Calculated properties

| compound | space group | case | theory | mean outward NN displacement Δr around the defect [Å] | maximum host-atom displacement [Å] |
|---|---|---|---|---|---|
| hexagonal Fe<sub>6</sub>GaGe | P-6m2, No. 187 | neutral iron vacancy (V<sub>Fe</sub>) (site 1 of 2), calculated in a cell of 24 atoms | DFT (PBEsol) | -0.025 | 0.049 |
| monoclinic TiNi<sub>2</sub>Te<sub>3</sub> | P2<sub>1</sub>/m, No. 11 | neutral titanium-on-tellurium antisite (Ti<sub>Te</sub>) (next to 2 Ni and 2 Ti), calculated in a cell of 24 atoms | r2SCAN+rVV10 | -0.051 | 0.534 |
| tetragonal Tl<sub>2</sub>ZnSiTe<sub>4</sub> | I-42m, No. 121 | neutral tellurium vacancy (V<sub>Te</sub>), calculated in a cell of 32 atoms | r2SCAN meta-GGA | 0.339 | 1.212 |
| cubic RhCo<sub>3</sub>N | Pm-3m, No. 221 | neutral cobalt-on-rhodium antisite (Co<sub>Rh</sub>), calculated in a cell of 40 atoms | r2SCAN meta-GGA | -0.059 | 0.059 |
| trigonal Mg<sub>3</sub>Cd<sub>2</sub>ZnSe<sub>6</sub> | P3m1, No. 156 | neutral cadmium vacancy (V<sub>Cd</sub>) (site 1 of 2), calculated in a cell of 48 atoms | r2SCAN meta-GGA | -0.194 | 0.270 |
| cubic WMnFeAl | F-43m, No. 216 | neutral aluminum vacancy (V<sub>Al</sub>), calculated in a cell of 32 atoms | r2SCAN meta-GGA | -0.051 | 0.071 |
| In2GaP3 | P-4m2 | neutral Ga vacancy, 24-atom cell | r2SCAN meta-GGA | 0.020 | 0.081 |
| trigonal Sr<sub>3</sub>Fe<sub>2</sub>SnO<sub>9</sub> | P-3, No. 147 | neutral strontium vacancy (V<sub>Sr</sub>) (site 1 of 2), calculated in a cell of 45 atoms | r2SCAN meta-GGA | 0.100 | 0.131 |
| Zr6NbMoC8 | C2/m | neutral Zr vacancy (site 2 of 3), 48-atom cell | r2SCAN meta-GGA | 0.134 | 0.145 |
| orthorhombic ordered Cd<sub>0.75</sub>Zn<sub>0.25</sub>Se<sub>0.5</sub>Te<sub>0.5</sub> | Amm2, No. 38 | neutral tellurium-on-zinc antisite (Te<sub>Zn</sub>), calculated in a cell of 32 atoms | r2SCAN meta-GGA | 0.271 | 0.561 |
| orthorhombic Fe<sub>3</sub>Pt<sub>2</sub>Ni<sub>3</sub> | Pmmm, No. 47 | neutral iron-on-platinum antisite (Fe<sub>Pt</sub>), calculated in a cell of 32 atoms | r2SCAN meta-GGA | -0.034 | 0.055 |
| tetragonal SrCoRuGe<sub>2</sub> | I-4m2, No. 119 | neutral germanium vacancy (V<sub>Ge</sub>), calculated in a cell of 25 atoms | r2SCAN meta-GGA | -0.281 | 0.685 |
| tetragonal MgLa<sub>2</sub>Sn<sub>9</sub> | P4/mmm, No. 123 | neutral tin vacancy (V<sub>Sn</sub>) (site 3 of 4), calculated in a cell of 24 atoms | r2SCAN meta-GGA | -0.021 | 0.114 |
| triclinic ordered Ga<sub>0.75</sub>Al<sub>0.25</sub>As<sub>0.5</sub>Sb<sub>0.5</sub> | P1, No. 1 | neutral gallium-on-arsenic antisite (Ga<sub>As</sub>) (next to 1 Al and 3 Ga), calculated in a cell of 32 atoms | r2SCAN meta-GGA | -0.028 | 0.106 |
| monoclinic ordered Mg<sub>0.2</sub>Cd<sub>0.2</sub>Zn<sub>0.6</sub>O | Cm, No. 8 | neutral oxygen vacancy (V<sub>O</sub>) (site 5 of 5), calculated in a cell of 30 atoms | r2SCAN meta-GGA | -0.160 | 0.355 |
| cubic ordered Mg<sub>0.75</sub>Zn<sub>0.25</sub>O | P-43m, No. 215 | neutral oxygen vacancy (V<sub>O</sub>), calculated in a cell of 32 atoms | r2SCAN meta-GGA | -0.047 | 0.277 |
| SrMg8Zn4 | I4/mmm | neutral Sr vacancy, 52-atom cell | r2SCAN meta-GGA | -0.015 | 0.241 |